Computed values

With MACE-MPA-0 (machine-learned potential), we obtain for GaNi4Zr2Sb [P-3m1] (under uniaxial strain of -2% in the [1-100] direction) an energy relative to the unstrained cell of 3.687 meV/atom and a uniaxial stress, positive in tension of -3.869 GPa.
With PBE, we obtain for Ni3Co6Mg2Ca [R-3m] a lattice constant a of 4.822 Å and a lattice constant c of 24.13 Å.